First-principles data

Crystal	Symmetry	System	Functional	Remark	True shear stress at a shear strain of 21% [GPa]	True shear stress at a shear strain of 24.5% [GPa]	True shear stress at a shear strain of 26.2% [GPa]	True shear stress at a shear strain of 28% [GPa]
RuAl	Pm-3m, cubic	in shear on (123) along [-1-11], other stresses relaxed	r²SCAN	past the first instability in r2SCAN	17.2	18.2	17.5	16.3